Within r2SCAN meta-GGA, the (10-12) face of hexagonal Cd3 Cr8 Ni1 S16 [P6_3mc, #186] is found to have a surface formation energy of 0.9 J/m^2.
The (20-23) face of hexagonal N3 Si1 Ti4 [P6_3/mmc, #194] was studied in r2SCAN meta-GGA, where its surface formation energy equals 2.0 J/m^2.
Within r2SCAN+rVV10, the (01-12) face of rhombohedral Hf1 Li1 O6 Rb1 Te1 [R3, #146] (remark: may be polar) is found to have a surface formation energy of 1.2 J/m^2.
The (221) face of cubic Nb3 Te1 [Pm-3n, #223] was studied in r2SCAN meta-GGA, where its surface formation energy equals 1.8 J/m^2.
The (010) surface of La4Mn3CuSi4B12 [C222] was studied in r2SCAN meta-GGA, where its surface formation energy equals 1.7 J/m^2.
The (113) face of tetragonal Ni5 Pt7 [P4/mmm, #123] was studied in r2SCAN meta-GGA, where its surface formation energy equals 1.7 J/m^2.
Within r2SCAN meta-GGA, the (01-12) face of rhombohedral Co4 Si7 [R-3m, #166] (treated as non-magnetic) is found to have a surface formation energy of 1.7 J/m^2.
Within r2SCAN+rVV10, the (0001) face of hexagonal Ga1 In1 S3 [P6_1, #169] (remark: may be polar) is found to have a surface formation energy of 0.7 J/m^2.
Within r2SCAN meta-GGA, the (100) face of tetragonal Fe1 Mn1 Mo1 [P4_122, #91] is found to have a surface formation energy of 2.4 J/m^2.
Within r2SCAN meta-GGA, the (211) surface of WRe3 [P42/mmc] is found to have a surface formation energy of 3.4 J/m^2.
The (110) face of orthorhombic K2 O3 Sn1 [Pnma, #62] was studied in r2SCAN meta-GGA, where its surface formation energy equals 0.6 J/m^2.
The (20-1) surface of BeInAl2SiN5 [P21] was studied in r2SCAN meta-GGA, where its surface formation energy equals 2.0 J/m^2.
The (20-1) face of monoclinic Ce1 Ru2 Sm2 [C2/c, #15] was studied in r2SCAN meta-GGA, where its surface formation energy equals 1.0 J/m^2.
Within r2SCAN meta-GGA, the (101) face of tetragonal C1 Co4 Fe4 [I4/mmm, #139] is found to have a surface formation energy of 2.2 J/m^2.
The (001) face of tetragonal Fe2 Pd4 Sn5 Ti2 Zr3 [P4_2/nmc, #137] was studied in GGA-PBEsol, where its surface formation energy equals 1.6 J/m^2.
Within r2SCAN+U, the (12-1) surface of LiFeP2O7 [P21] (remark: may be polar) is found to have a surface formation energy of 0.9 J/m^2.
Within r2SCAN meta-GGA, the (121) face of tetragonal Cu1 Ir5 La8 [I-4, #82] is found to have a surface formation energy of 0.9 J/m^2.
The (001) face of orthorhombic Cu1 Li2 N2 Ni1 Sr1 [Amm2, #38] (treated as non-magnetic) was studied in r2SCAN meta-GGA, where its surface formation energy equals 0.5 J/m^2.
Within r2SCAN meta-GGA, the (110) face of orthorhombic Fe2 Mn1 Pd1 [Immm, #71] is found to have a surface formation energy of 2.0 J/m^2.
Within r2SCAN meta-GGA, the (11-23) face of rhombohedral Fe9 Si1 [R-3m, #166] is found to have a surface formation energy of 2.5 J/m^2.
The (010) face of orthorhombic Cu1 Hf1 Na1 S3 [Cmcm, #63] was studied in r2SCAN meta-GGA, where its surface formation energy equals 0.3 J/m^2.
The (10-11) face of rhombohedral Mg1 O16 Ti4 V7 [R-3m, #166] was studied in r2SCAN+U, where its surface formation energy equals 1.6 J/m^2.
Within r2SCAN+rVV10, the (01-18) face of rhombohedral Sb2 Se2 Te1 [R3m, #160] is found to have a surface formation energy of 0.3 J/m^2.
The (110) face of orthorhombic Fe1 O2 Rb1 [Pna2_1, #33] was studied in r2SCAN+U, where its surface formation energy equals 0.7 J/m^2.